Crystal & Symmetry & Case & Method & Remark & Isotropic hyperfine coupling constant of ¹⁷⁷Hf [MHz] & ¹⁷⁷Hf anisotropic hyperfine parameter b (A∥ = a + 2b) [MHz] \\
\hline
monoclinic HfO$_2$ & P2$_1$/c, #14 & $\mathrm{W_{Hf}}$–$\mathrm{Al_{Hf}}$ pair, charge -1, spin 1, about C1 symmetry, nucleus: Hf with 7 O at 2.03 to 2.26 Å, 3.57 Å from the atom with the most spin & HSE06 & hardly checked against measurements for such a metal; the isotropic part lacks core polarization & 5.40 & 0.28 \\